First-principles data

## palladium indium antimonide (Pd6InSb) (#123)
r²SCAN results
electrons per atom (filled shells, Sb 5s): 1.6
band centre from the Fermi level (filled shells, Sb 5s): -9.75 eV
electrons per atom (filled shells, Sb 5p): 3.0
band centre from the Fermi level (filled shells, Sb 5p): -4.88 eV

## intermetallic Rh2AuBe3 (#123)
r²SCAN results
nearest neighbours (Rh–Be): 2.31 Å
nearest neighbours (Au–Be): 2.61 Å

## BaCmAgPo3 (#63)
r²SCAN+rVV10 results
sizes of spin moments (with spin-orbit coupling, Cm): 6.70 μB

## sodium niobium boride (NaNbB4) (#191)
r²SCAN results
states at the Fermi level: 0.063 per eV per atom

## MnPaAsO (#129)
r²SCAN results
nearest neighbours (Pa–O): 2.36 Å
nearest neighbours (Mn–As): 2.54 Å

## Mo2K3O6F3 (#194)
r²SCAN results
energy above hull: 0.0 meV/atom
cohesive energy: 4.91 eV/atom
density: 3.44 g/cm³

## sodium thallium calcium oxide (Na3Tl2CaO6) (#12)
r²SCAN results
formation energy: -1.49 eV per atom

## C10H14N2O2S (#2)
r²SCAN+rVV10 results
bulk over shear modulus: 3.16
longitudinal sound speed: 3.43 km/s
transverse sound speed: 1.62 km/s
mean sound speed: 1.82 km/s
Debye temperature: 256 K
minimum lattice thermal conductivity: 0.83 W/(m K)

## intermetallic Nb5W4Rh (#123)
r²SCAN results
width of hyperbolic range: 0.00 eV
mean interband ε2 from 800 to 2500 nm: 68

## C20H12Cd3N2O12 (#2)
r²SCAN+rVV10 results
elastic constant (C11): 72.8 GPa
elastic constant (C12): 33.7 GPa
elastic constant (C13): 46.4 GPa
elastic constant (C22): 37.3 GPa
elastic constant (C23): 38.1 GPa
elastic constant (C33): 86.2 GPa

## CaS3O10 (#14)
r²SCAN results
formation energy: -1.71 eV per atom

## barium cerium scandium sulfide (Ba3CeScS6) (#167)
r²SCAN+rVV10 results
mean Bader basin volume (Ba): 26.5 Å³
mean Bader basin volume (Ce): 21.4 Å³
mean Bader basin volume (Sc): 10.0 Å³
mean Bader basin volume (S): 31.0 Å³